{"compound": "bare monoclinic HfO2(001)", "system": "surface Hf atom (bonded to 5 O, and to Cl of the adsorbate; 0.8 Å below the adsorbate-free surface's top heavy atom; Hf-O 1.98 to 2.53 Å, Hf-adsorbate Cl 2.57 Å) beside reacted BCl3 (split into BCl2 (on Hf and O) and Cl (on Hf)), coverage 0.95 per nm²", "method": "r2SCAN on r2SCAN+rVV10 geometries", "remark": "the surface is metastable, as it has a lower form; other products may be lower", "ground-state Bader charge of Hf [e]": 2.58, "QTAIM charge of Hf in the presence of the core hole, including the hole's charge [e]": 2.71}